r2SCAN meta-GGA predicts that a neutral nickel vacancy (V_Ni) in NiSrSi [P4/nmm, tetragonal] (pure-element reservoirs, 24-atom supercell) has an energy of formation of 1.28 eV.
r2SCAN meta-GGA predicts that Si substituting for Ga in Sc3Rh4Ga [R-3m] (1 in 4) has an a of 4.448 Å, a c-axis lattice parameter of 21.84 Å, an average of the 8 shortest interatomic distances from the doping site of 2.669 Å and a relative change in volume per atom of -0.430 %.
r2SCAN meta-GGA gives an atomically thin sheet of Ga2TeS an ionization potential (IP) of 5.74 eV.
PET-OMAD-S (machine-learned potential) gives MoPd8 [I4/mmm] a lowest zone-centre optic mode frequency (negative when imaginary) of 120.1 1/cm.